First-principles data

PET-MAD-S 1.6 (machine-learned potential) predicts that the CuInSTe (010) surface (Cc, no. 9) (film thickness 12.4 Å) has a surface energy of 0.40 J m⁻².

DFT-HSE06 gives Cu substituting for Ni in MgTiNi2Sb2 (I-42d) (1 in 8) (remark: doubtful: it includes the strain energy of another functional's geometry) an energy of substitution of 1.64 eV.

PBEsol+DMFT gives ordered Hf0.5Ti0.5FeIrGa (P-4m2, no. 115) a theoretical E_gap of 0.00 eV.

DFT-r2SCAN gives Pt2Si (P31m, no. 157) a N(E) within ~0.4 eV of EF of 0.178 states/eV per atom.

DFT-HSE06 gives the Na_Zr defect (next to 8 In and 4 Zr) in Zr4AuIn3 (P4/mmm, no. 123) (1 of 16 replaced) a N(E) within ~0.4 eV of EF of 0.500 states/eV per atom.

DFT (LDA) predicts that Pb2Sn3HgTe6 (P-1) has a N(E) within ~0.4 eV of EF of 0.294 states/eV per atom.

DFT-r2SCAN gives the Au_i⁰ defect in Au2Zn3Sn2 (P6_3/mmc, no. 194) (supercell size: 42 atoms) (remark: doubtful: a label or description may not fit the structure that was computed) a maximum host-atom displacement of 2.506 Å.

DFT-HSE06 gives the SrCu4Sn2 (101) surface (I4/mcm, no. 140) (film thickness 11.2 Å) a theoretical E_gap of 0.00 eV.